Simulation summary

1. amorphous HfSiO4, reaction Hf-O + H2 → Hf-H + H-O of one molecule with one Hf-O bond, at one 2.07 Å bond picked as typical, with the attacked Hf bonded to 6 O, and the leaving O to 1 Si and 2 Hf at angles of 100° and 141° to the bond, before the molecule comes: r2SCAN+rVV10 (remark: a learned potential made the glass) Bader charge on Hf at the site of attack 2.69 e, atoms-in-molecules (AIM) net charge of the leaving oxygen -1.43 e